With rev-vdW-DF2, we obtain for cyclo[C(CH(CH₃)₂)CHCH₂C(CH₃)CHCH]* on Ru(101̄5) a shortest C–Ru bond length between adsorbate and surface of 2.14 Å, a shortest H–Ru bond length between adsorbate and surface of 2.01 Å and a longest C–C bond in the adsorbed species of 1.54 Å.